Computed values

At the r²SCAN+rVV10 level, an O atom (bonded to 2 Si and Ti of the surface) of reacted W(CO)6 (split into C6O5W (on Si and Ti) and O (on Si and Ti)) on clean (001)-oriented C54 TiSi2 surface (at a coverage of 0.64/nm²) (remark: the thin slab distorts; the surface is metastable, as it has a lower form; other products may be lower) shows a distance from O to the nearest surface Si atom of 1.77 angstrom, a length of the longest bond from oxygen to surface silicon of 1.78 angstrom, an adsorbate–surface O–Ti bond length of 2.14 angstrom and a height above the topmost non-hydrogen atom of the adsorbate-free surface of 0.8 angstrom. According to r²SCAN+rVV10, a surface O atom (bonded to 2 Si, and to Al of the adsorbate; 0.1 Å above the adsorbate-free surface's top heavy atom) beside intact adsorbed AlCl3 on α-cristobalite-phase SiO2(101) with 4.9 surface Si-H species per nm² (at a coverage of 0.61/nm²) has a shortest O-Si bond distance of 1.70 angstrom, a d_max(O–Si) of 1.71 angstrom and a d(O–Al_ads) of 1.98 angstrom.